{"formula": "Sr2VCl6", "sg": "P21/c", "xc": "r2SCAN+U+rVV10", "μ_0M_s [T]": 0.16}
{"formula": "La2Ir4SnAs3", "sg": "P-4m2", "xc": "r2SCAN meta-GGA", "La-site V_zz [×10²¹ V/m²]": 5.43, "electric field gradient asymmetry η at the lanthanum nucleus": 0.90, "magnitude of the La quadrupole coupling constant [MHz]": 27.0, "highest nuclear quadrupole resonance frequency of lanthanum [MHz]": 5.29, "Sn-site V_zz [×10²¹ V/m²]": -16.8, "electric field gradient asymmetry η at the tin nucleus": 0.00}